[HSE06] chalcopyrite CuGaSe2 [I-42d], +0.75% biaxial strain in the (110) plane: computed band gap = 1.33 eV [experimental value: unstrained CuGaSe2 (chalcopyrite, I-42d): band gap 1.68 eV]
[DD-PBE0] RbMgSb [No. 129], under 0.5 GPa pressure: computed band gap = 1.85 eV